DFT results

rhombohedral InCuSi2O6 [R32, no. 155] by OFR2 -> density of states within about 0.2 eV of the Fermi energy 0.427 states/eV per atom
Al4P2AsSb [Amm2] by M06-2X -> calculated VBM–CBM gap 3.27 eV
trigonal InLiSb [P-3m1, no. 164] by DFT (PBEsol) -> bulk modulus K 35 GPa
tetragonal Sr3AsIBr2 [P4/mmm, no. 123] by DFT (r2SCAN) -> density ρ 4.034 g/cm^3, mean NN distance 3.125 Å, cell parameter a 6.428 Å, c 6.221 Å, average of the 4 shortest interatomic distances from the I site 3.214 Å
orthorhombic B5N3PAs [Imm2, no. 44], shear strain of +0.75% between the [001] and [100] directions by SG4 (remark: doubtful: the gap is so narrow that the bands may be crossed or inverted) -> calculated VBM–CBM gap 0.07 eV
monoclinic AgSbO2 [C2/c, no. 15] by r2SCAN+D4 -> electron band mass 0.55 mₑ
monoclinic Mo3S3Se2Te [Cm, no. 8], -0.75% isotropic strain within the (001) plane by HSE06+D3(BJ) -> calculated VBM–CBM gap 1.14 eV
cubic In5Al3Ni4 [P-43m, no. 215] by MACE-MPA-0 (machine-learned potential) -> ΔH_f -0.19 eV atom⁻¹
trigonal MoSiGe [P3_212, no. 153] by DFT (PBEsol) -> volume 14.0 Å3/atom
rhombohedral Zn2SSe [R3m, no. 160] by hybrid DFT (HSE06) -> calculated min. direct gap 2.635 eV
trigonal niobium subcarbide [P-3m1, no. 164] by HISS -> density of states within about 0.4 eV of the Fermi energy 0.241 states/eV per atom
tetragonal W3Ti [P4/mmm, no. 123] by DFT (r2SCAN) -> frequency of the lowest Γ-point optical mode (negative values denote imaginary frequencies) 142.5 cm-1
rhombohedral AlIn4N5 [R3m, no. 160] by hybrid DFT (HSE06) -> electron band mass 0.10 mₑ
tetragonal Sc2Rb2F4Br3Cl [I4mm, no. 107], biaxially strained by -4.5% in the (001) plane, cell otherwise fixed by DFT (r2SCAN) -> calculated VBM–CBM gap 4.06 eV
orthorhombic Na2KRbSeS [Imm2, no. 44] by hybrid DFT (HSE06) -> calculated VBM–CBM gap 3.12 eV
monoclinic RbK3Ge2As4 [Cm, no. 8], +1% uniaxial deformation along [100] by DFT (PBEsol) (remark: without LO-TO splitting) -> highest-frequency Γ mode without LO–TO splitting 269 cm-1
tetragonal Ta2TiZrSi2 [P4mm, no. 99] by DFT (r2SCAN) -> density ρ 8.878 g/cm^3, mean NN distance 2.698 Å, mean bond length at the Zr site for 5-fold coordination 2.754 Å, mean bond length at the Ti site for 5-fold coordination 2.754 Å
K2InBiCl6 [R3] by DFT (r2SCAN) -> volume 34.0 Å3/atom
hexagonal carborundum [P-6m2, no. 187], under an applied pressure of 4 GPa by GFN1-xTB (tight binding) -> calculated min. direct gap 1.859 eV [observed: SiC (cubic, F-43m) at ambient pressure: smallest direct gap = 6.0 eV (300 K)]
tetragonal Zn2Ag4Y [I4/mmm, no. 139] by DFT (r2SCAN) -> volume 18.1 Å3/atom
monoclinic In3MgBa2 [Cm, no. 8], under an applied pressure of 1.5 GPa by DFT (PBEsol) -> density of states within about 0.2 eV of the Fermi energy 0.582 states/eV per atom
Mo8CrW [P-1] by PET-OMat-S (machine-learned potential) -> VRH shear modulus G 111.1 GPa, E_Hill 290.0 GPa, highest zone-center phonon frequency of the computed cell 258.6 cm-1, ΔH_mix relative to Mo4Cr (I4/m) and Mo4W (I4/m) 6.679 meV/atom, Voigt-Reuss-Hill Poisson ratio ν_VRH 0.305, isotropic aggregate V_P 6.057 km s⁻¹
tetragonal Cu2PdZn [P4/mmm, no. 123] by hybrid DFT (HSE06) -> calculated VBM–CBM gap 0.00 eV
rhombohedral vanadium sesquisulfide [R-3c, no. 167], under an applied pressure of 6 GPa by DFT (PBEsol) -> volume 14.4 Å3/atom
MgGaAlSeSTe2 [P1] by DFT (PBEsol) -> frequency of the lowest Γ-point optical mode (negative values denote imaginary frequencies) 64.10 cm-1, average high-frequency dielectric constant 7.114, mean long-wavelength refractive index 2.667
BaInAu2Zn2 [C2/m] by MACE-MPA-0 (machine-learned potential) -> highest zone-center phonon frequency of the computed cell 144.1 cm-1
Sn2Ge2Se3Te [Pm], +1.5% uniaxial strain along [010] by rVV10 -> frequency of the lowest Γ-point optical mode (negative values denote imaginary frequencies) 22.89 cm-1
orthorhombic HSF [P2_12_12_1, no. 19] by PBEsol+D3(BJ) (remark: doubtful: it relaxed to a cell whose proportions differ from the given one's by over 8%) -> volume 10.8 Å3/atom
orthorhombic CaBaSi4 [C222_1, no. 20] by hybrid DFT (HSE06) -> density of states within about 0.4 eV of the Fermi energy 0.112 states/eV per atom, VRH shear modulus G 34.77 GPa, E_Hill 88.07 GPa, highest zone-center phonon frequency of the computed cell 435.7 cm-1, ΔH_mix relative to BaSi2 (P4332) and CaSi2 (P4332) 6.909 meV/atom, Voigt-Reuss-Hill Poisson ratio ν_VRH 0.266
tetragonal W5Ta2Ti [I4/mmm, no. 139] by DFT (PBEsol) -> ρ(300 K) 7.5 μΩ cm
cubic W5Nb3 [Im-3m, no. 229] by hybrid DFT (HSE06) (remark: without LO-TO splitting) -> highest-frequency Γ mode without LO–TO splitting 266 cm-1
orthorhombic HfCu2Rb2S4 [C222, no. 21] by AM05 -> calculated VBM–CBM gap 2.03 eV